DFT results

Calculations on P at the Σ19 (331)[1-10] symmetric tilt grain boundary in fcc Cu (most stable site, one solute atom per 1.11 nm²) with r²SCAN yield a shortest P-Cu distance from the solute of 2.36 Å, a Bader charge of the P solute of -0.57 e and a Voronoi volume of the P solute of 11.4 Å³.